Computed values

InGaZnO₄ in the amorphous state, O atom (of a hydroxyl; neighbours Ga at 1.96 Å (which has 5 O), Zn at 2.12 Å (4 O), In at 2.40 Å (5 O); H at 0.996 Å; 1.0 Å from the defect) at interstitial H (charge +1; as a hydroxyl; nearest metals Ga at 2.5 Å, Zn at 2.6 Å, Zn at 2.7 Å, In at 2.7 Å and Zn at 3.1 Å), smeared by 1 eV, energy axis anchored to the peak position measured for ZnO by r2SCAN with half a core hole (remark: such values missed their lab check; a learned potential made the glass) => onset of the O K-edge absorption (where the cross-section reaches 0.25 Mb) 533.10 eV, centroid of the O K-edge absorption (over 528 to 548 eV) 540.19 eV, peak energy of the O K-edge absorption (1st of 3 peaks) 536.3 eV, peak energy of the O K-edge absorption (2nd of 3 peaks) 540.6 eV, peak energy of the O K-edge absorption (3rd of 3 peaks) 546.9 eV
a-In–Ga–Zn–O with cation ratio In:Ga:Zn = 5:1:3, O atom (neighbours Zn at 1.94 Å (which has 4 O), In at 2.19 Å (6 O), In at 2.22 Å (6 O), In at 2.22 Å (6 O)), undefected host, quenched structure no. 3, broadening width 1 eV, energies corrected to reproduce the experimental peak in ZnO by r2SCAN with half a core hole (remark: such values missed their lab check; a learned potential made the glass) => onset of the O K-edge absorption (where the cross-section reaches 0.25 Mb) 531.40 eV, centroid of the O K-edge absorption (over 528 to 548 eV) 538.68 eV, peak energy of the O K-edge absorption (1st of 3 peaks) 533.5 eV, peak energy of the O K-edge absorption (2nd of 3 peaks) 536.4 eV, peak energy of the O K-edge absorption (3rd of 3 peaks) 538.9 eV
a-In–Ga–Zn–O with cation ratio In:Ga:Zn = 5:1:6, O atom (neighbours Zn at 1.91 Å (which has 4 O), In at 2.06 Å (5 O), In at 2.20 Å (6 O), Zn at 2.26 Å (5 O)), undefected host, quenched structure no. 2, broadening width 1 eV, energies corrected to reproduce the experimental peak in ZnO by r2SCAN with a full core hole (remark: such values missed their lab check; a learned potential made the glass) => onset of the O K-edge absorption (where the cross-section reaches 0.25 Mb) 531.35 eV, centroid of the O K-edge absorption (over 528 to 548 eV) 538.59 eV, peak energy of the O K-edge absorption (1st of 3 peaks) 534.8 eV, peak energy of the O K-edge absorption (2nd of 3 peaks) 537.9 eV, peak energy of the O K-edge absorption (3rd of 3 peaks) 540.7 eV
a-In–Ga–Zn–O with cation ratio In:Ga:Zn = 4:2:3, O atom (neighbours Ga at 1.79 Å (which has 4 O), Zn at 2.03 Å (4 O), In at 2.06 Å (5 O); 2.32 Å from the defect) at an O vacancy (charge +2; the missing O was bonded to 2 In, 1 Ga and 1 Zn; nearest metals Ga at 2.1 Å, In at 2.4 Å, In at 2.5 Å, Zn at 2.7 Å and In at 3.0 Å), smeared by 1 eV, energy axis anchored to the peak position measured for ZnO by r2SCAN with a full core hole (remark: such values missed their lab check; a learned potential made the glass) => onset of the O K-edge absorption (where the cross-section reaches 0.25 Mb) 531.91 eV, centroid of the O K-edge absorption (over 528 to 548 eV) 538.53 eV, peak energy of the O K-edge absorption (1st of 2 peaks) 535.2 eV, peak energy of the O K-edge absorption (2nd of 2 peaks) 546.8 eV
amorphous In-Ga-Zn oxide (In:Ga:Zn = 3:1:1), O atom (neighbours Ga at 1.83 Å (which has 4 O), Zn at 1.86 Å (4 O), In at 2.04 Å (5 O); 3.11 Å from the defect) at an O vacancy (charge 0; the missing O was bonded to 1 In and 3 Zn; nearest metals In at 1.2 Å, Zn at 2.0 Å, Zn at 2.4 Å, Zn at 2.8 Å and Zn at 3.3 Å), 1 eV broadening, energy scale calibrated to ZnO's measured peak by r2SCAN with half a core hole (remark: such values missed their lab check; a learned potential made the glass) => onset of the O K-edge absorption (where the cross-section reaches 0.25 Mb) 532.26 eV, centroid of the O K-edge absorption (over 528 to 548 eV) 539.07 eV, peak energy of the O K-edge absorption (the only peak) 536.5 eV
amorphous In-Ga mixed oxide with a molar In-to-Ga ratio of 1:1, O atom (neighbours Ga at 1.91 Å (which has 5 O), In at 2.09 Å (4 O), In at 2.13 Å (5 O); 3.06 Å from the defect) at an O vacancy (charge 0; the missing O was bonded to 2 In and 1 Ga; nearest metals In at 1.8 Å, In at 2.3 Å, Ga at 3.0 Å, Ga at 3.1 Å and Ga at 3.3 Å), smeared by 1 eV, energy axis anchored to the peak position measured for ZnO by r2SCAN with a full core hole (remark: such values missed their lab check; a learned potential made the glass) => onset of the O K-edge absorption (where the cross-section reaches 0.25 Mb) 531.14 eV, centroid of the O K-edge absorption (over 528 to 548 eV) 538.58 eV, peak energy of the O K-edge absorption (1st of 3 peaks) 534.8 eV, peak energy of the O K-edge absorption (2nd of 3 peaks) 537.0 eV, peak energy of the O K-edge absorption (3rd of 3 peaks) 540.1 eV
a-In–Ga–Zn–O with cation ratio In:Ga:Zn = 1:3:2, O atom (neighbours Ga at 1.90 Å (which has 5 O), In at 2.09 Å (5 O), In at 2.22 Å (6 O)), undefected host, quenched structure no. 2, broadening width 1 eV, energies corrected to reproduce the experimental peak in ZnO by r2SCAN with half a core hole (remark: such values missed their lab check; a learned potential made the glass) => onset of the O K-edge absorption (where the cross-section reaches 0.25 Mb) 531.39 eV, centroid of the O K-edge absorption (over 528 to 548 eV) 538.74 eV, peak energy of the O K-edge absorption (1st of 3 peaks) 533.4 eV, peak energy of the O K-edge absorption (2nd of 3 peaks) 543.2 eV, peak energy of the O K-edge absorption (3rd of 3 peaks) 545.8 eV
a-In–Ga–Zn–O with cation ratio In:Ga:Zn = 2:1:1, O atom (neighbours In at 2.15 Å (which has 6 O), In at 2.19 Å (6 O), In at 2.25 Å (6 O), In at 2.27 Å (6 O)), undefected host, quenched structure no. 3, broadening width 1 eV, energies corrected to reproduce the experimental peak in ZnO by LAK with a full core hole on r2SCAN geometries (remark: such values missed their lab check; a learned potential made the glass) => onset of the O K-edge absorption (where the cross-section reaches 0.25 Mb) 531.37 eV, centroid of the O K-edge absorption (over 528 to 548 eV) 538.24 eV, peak energy of the O K-edge absorption (1st of 3 peaks) 533.4 eV, peak energy of the O K-edge absorption (2nd of 3 peaks) 538.6 eV, peak energy of the O K-edge absorption (3rd of 3 peaks) 546.8 eV
a-In–Ga–Zn–O with cation ratio In:Ga:Zn = 3:1:2, O atom (neighbours Ga at 1.84 Å (which has 4 O), Zn at 1.95 Å (5 O), Zn at 2.04 Å (4 O), In at 2.15 Å (6 O)), defect-free melt-quenched model 2, after rearrangement to a lower-energy configuration, 1 eV broadening, energies calibrated against the measured peak of ZnO by r2SCAN with a full core hole (remark: such values missed their lab check; a learned potential made the glass) => onset of the O K-edge absorption (where the cross-section reaches 0.25 Mb) 532.65 eV, centroid of the O K-edge absorption (over 528 to 548 eV) 539.03 eV, peak energy of the O K-edge absorption (1st of 3 peaks) 534.8 eV, peak energy of the O K-edge absorption (2nd of 3 peaks) 539.0 eV, peak energy of the O K-edge absorption (3rd of 3 peaks) 544.4 eV
amorphous In-Zn mixed oxide with a molar In-to-Zn ratio of 1:3, O atom (neighbours Zn at 1.91 Å (which has 3 O), Zn at 2.00 Å (4 O), Zn at 2.01 Å (4 O), In at 2.14 Å (5 O); 3.08 Å from the defect) at an O vacancy (charge +2; the missing O was bonded to 2 In and 2 Zn; nearest metals In at 2.2 Å, Zn at 2.5 Å, Zn at 2.5 Å, In at 2.7 Å and In at 3.2 Å), smeared by 1 eV, energy axis anchored to the peak position measured for ZnO by LAK with a full core hole on r2SCAN geometries (remark: such values missed their lab check; a learned potential made the glass) => onset of the O K-edge absorption (where the cross-section reaches 0.25 Mb) 531.77 eV, centroid of the O K-edge absorption (over 528 to 548 eV) 538.63 eV, peak energy of the O K-edge absorption (1st of 2 peaks) 533.7 eV, peak energy of the O K-edge absorption (2nd of 2 peaks) 541.8 eV
a-In–Ga–Zn–O with cation ratio In:Ga:Zn = 2:2:1, O atom (of a hydroxyl; neighbours Ga at 2.02 Å (which has 5 O), Zn at 2.07 Å (4 O), In at 2.48 Å (6 O); H at 0.979 Å; 0.98 Å from the defect) at interstitial H (charge +1; as a hydroxyl; nearest metals Ga at 2.5 Å, Zn at 2.6 Å, In at 2.8 Å, In at 2.8 Å and In at 3.0 Å), smeared by 1 eV, energy axis anchored to the peak position measured for ZnO by r2SCAN with a full core hole (remark: such values missed their lab check; a learned potential made the glass) => onset of the O K-edge absorption (where the cross-section reaches 0.25 Mb) 533.61 eV, centroid of the O K-edge absorption (over 528 to 548 eV) 539.03 eV, peak energy of the O K-edge absorption (the only peak) 537.2 eV
a-In–Ga–Zn–O with cation ratio In:Ga:Zn = 1:1:4, O atom (neighbours Zn at 1.90 Å (which has 4 O), Zn at 1.90 Å (4 O), In at 2.10 Å (5 O)), undefected host, quenched structure no. 1, broadening width 1 eV, energies corrected to reproduce the experimental peak in ZnO by r2SCAN with a full core hole (remark: such values missed their lab check; a learned potential made the glass) => onset of the O K-edge absorption (where the cross-section reaches 0.25 Mb) 531.65 eV, centroid of the O K-edge absorption (over 528 to 548 eV) 538.57 eV, peak energy of the O K-edge absorption (1st of 4 peaks) 533.0 eV, peak energy of the O K-edge absorption (2nd of 4 peaks) 536.2 eV, peak energy of the O K-edge absorption (3rd of 4 peaks) 540.1 eV, peak energy of the O K-edge absorption (4th of 4 peaks) 546.6 eV
a-In–Ga–Zn–O with cation ratio In:Ga:Zn = 2:1:2, O atom (neighbours Zn at 2.02 Å (which has 4 O), Zn at 2.03 Å (4 O), In at 2.19 Å (6 O), In at 2.19 Å (6 O)), undefected host, quenched structure no. 2, broadening width 1 eV, energies corrected to reproduce the experimental peak in ZnO by r2SCAN with half a core hole (remark: such values missed their lab check; a learned potential made the glass) => onset of the O K-edge absorption (where the cross-section reaches 0.25 Mb) 531.73 eV, centroid of the O K-edge absorption (over 528 to 548 eV) 538.44 eV, peak energy of the O K-edge absorption (1st of 2 peaks) 534.2 eV, peak energy of the O K-edge absorption (2nd of 2 peaks) 537.5 eV
a-In–Ga–Zn–O with cation ratio In:Ga:Zn = 1:2:1, O atom (of a hydroxyl; neighbours Zn at 2.03 Å (which has 4 O), In at 2.14 Å (6 O), In at 2.44 Å (6 O); H at 0.973 Å; 0.97 Å from the defect) at interstitial H (charge +1; as a hydroxyl; nearest metals Zn at 2.4 Å, In at 2.6 Å, In at 2.6 Å, Ga at 2.9 Å and Ga at 3.0 Å), smeared by 1 eV, energy axis anchored to the peak position measured for ZnO by r2SCAN with half a core hole (remark: such values missed their lab check; a learned potential made the glass) => onset of the O K-edge absorption (where the cross-section reaches 0.25 Mb) 533.47 eV, centroid of the O K-edge absorption (over 528 to 548 eV) 540.08 eV, peak energy of the O K-edge absorption (1st of 3 peaks) 537.7 eV, peak energy of the O K-edge absorption (2nd of 3 peaks) 540.7 eV, peak energy of the O K-edge absorption (3rd of 3 peaks) 542.3 eV
amorphous In-Ga mixed oxide with a molar In-to-Ga ratio of 3:1, O atom (of a hydroxyl; neighbours Ga at 1.92 Å (which has 5 O), In at 2.14 Å (6 O), In at 2.25 Å (6 O); H at 1.021 Å; 1.02 Å from the defect) at interstitial H (charge +1; as a hydroxyl; nearest metals Ga at 2.4 Å, In at 2.5 Å, Ga at 2.5 Å, In at 2.5 Å and In at 2.6 Å), smeared by 1 eV, energy axis anchored to the peak position measured for ZnO by r2SCAN with a full core hole (remark: such values missed their lab check; a learned potential made the glass; the structure isn't a minimum in HSE06) => onset of the O K-edge absorption (where the cross-section reaches 0.25 Mb) 533.56 eV, centroid of the O K-edge absorption (over 528 to 548 eV) 540.26 eV, peak energy of the O K-edge absorption (1st of 4 peaks) 534.7 eV, peak energy of the O K-edge absorption (2nd of 4 peaks) 540.0 eV, peak energy of the O K-edge absorption (3rd of 4 peaks) 545.1 eV, peak energy of the O K-edge absorption (4th of 4 peaks) 546.9 eV
amorphous In-Zn mixed oxide with a molar In-to-Zn ratio of 1:1, O atom (neighbours Zn at 1.95 Å (which has 5 O), Zn at 1.98 Å (4 O), Zn at 2.07 Å (5 O), In at 2.24 Å (6 O)), undefected host, quenched structure no. 2, broadening width 1 eV, energies corrected to reproduce the experimental peak in ZnO by r2SCAN with a full core hole (remark: such values missed their lab check; a learned potential made the glass) => onset of the O K-edge absorption (where the cross-section reaches 0.25 Mb) 531.94 eV, centroid of the O K-edge absorption (over 528 to 548 eV) 538.30 eV, peak energy of the O K-edge absorption (1st of 2 peaks) 534.5 eV, peak energy of the O K-edge absorption (2nd of 2 peaks) 537.0 eV
a-In–Ga–Zn–O with cation ratio In:Ga:Zn = 4:1:1, O atom (neighbours Ga at 1.85 Å (which has 5 O), In at 2.03 Å (4 O), In at 2.14 Å (6 O)), undefected host, quenched structure no. 2, broadening width 1 eV, energies corrected to reproduce the experimental peak in ZnO by r2SCAN with half a core hole (remark: such values missed their lab check; a learned potential made the glass) => onset of the O K-edge absorption (where the cross-section reaches 0.25 Mb) 531.87 eV, centroid of the O K-edge absorption (over 528 to 548 eV) 538.70 eV, peak energy of the O K-edge absorption (1st of 3 peaks) 534.6 eV, peak energy of the O K-edge absorption (2nd of 3 peaks) 537.8 eV, peak energy of the O K-edge absorption (3rd of 3 peaks) 539.8 eV
amorphous In-Ga-Zn oxide (In:Ga:Zn = 10:1:1), O atom (neighbours Zn at 1.99 Å (which has 4 O), In at 2.17 Å (5 O), In at 2.28 Å (6 O), In at 2.38 Å (6 O); 2.6 Å from the defect) at an O vacancy (charge +2; the missing O was bonded to 3 In; nearest metals In at 2.4 Å, In at 2.6 Å, In at 2.9 Å, In at 2.9 Å and Zn at 3.2 Å), 1 eV broadening, energy scale calibrated to ZnO's measured peak by r2SCAN with half a core hole (remark: such values missed their lab check; a learned potential made the glass) => onset of the O K-edge absorption (where the cross-section reaches 0.25 Mb) 530.95 eV, centroid of the O K-edge absorption (over 528 to 548 eV) 537.77 eV, peak energy of the O K-edge absorption (1st of 2 peaks) 532.9 eV, peak energy of the O K-edge absorption (2nd of 2 peaks) 539.0 eV
In₂O₃ in the amorphous state, O atom (neighbours In at 2.05 Å (which has 5 O), In at 2.09 Å (5 O), In at 2.17 Å (5 O); 2.78 Å from the defect) at an O vacancy (charge +2; the missing O was bonded to 4 In; nearest metals In at 2.1 Å, In at 2.2 Å, In at 2.9 Å, In at 3.0 Å and In at 3.9 Å), smeared by 1 eV, energy axis anchored to the peak position measured for ZnO by r2SCAN with a full core hole (remark: such values missed their lab check; a learned potential made the glass) => onset of the O K-edge absorption (where the cross-section reaches 0.25 Mb) 531.24 eV, centroid of the O K-edge absorption (over 528 to 548 eV) 538.25 eV, peak energy of the O K-edge absorption (1st of 4 peaks) 533.0 eV, peak energy of the O K-edge absorption (2nd of 4 peaks) 537.5 eV, peak energy of the O K-edge absorption (3rd of 4 peaks) 540.1 eV, peak energy of the O K-edge absorption (4th of 4 peaks) 542.4 eV
Ga₂O₃ in the amorphous state, O atom (neighbours Ga at 1.83 Å (which has 4 O), Ga at 1.91 Å (5 O), Ga at 1.94 Å (5 O)), undefected host, quenched structure no. 3, broadening width 1 eV, energies corrected to reproduce the experimental peak in ZnO by r2SCAN with a full core hole (remark: such values missed their lab check; a learned potential made the glass) => onset of the O K-edge absorption (where the cross-section reaches 0.25 Mb) 532.67 eV, centroid of the O K-edge absorption (over 528 to 548 eV) 539.11 eV, peak energy of the O K-edge absorption (1st of 3 peaks) 534.3 eV, peak energy of the O K-edge absorption (2nd of 3 peaks) 538.3 eV, peak energy of the O K-edge absorption (3rd of 3 peaks) 541.9 eV
a-In–Ga–Zn–O with cation ratio In:Ga:Zn = 1:3:6, O atom (neighbours Ga at 1.78 Å (which has 4 O), Zn at 1.91 Å (4 O), In at 2.08 Å (6 O)), undefected host, quenched structure no. 2, broadening width 1 eV, energies corrected to reproduce the experimental peak in ZnO by r2SCAN with a full core hole (remark: such values missed their lab check; a learned potential made the glass) => onset of the O K-edge absorption (where the cross-section reaches 0.25 Mb) 532.06 eV, centroid of the O K-edge absorption (over 528 to 548 eV) 538.74 eV, peak energy of the O K-edge absorption (1st of 2 peaks) 533.8 eV, peak energy of the O K-edge absorption (2nd of 2 peaks) 541.0 eV